At the r2SCAN+rVV10 level, OsCd3In8Sn4As16 in I-4m2 shows a rigidity modulus of 24 GPa and an E-modulus of 64 GPa. At the r²SCAN level, Nb4GaC2 in P6_3/mmc shows a rigidity modulus of 116 GPa and an E-modulus of 293 GPa.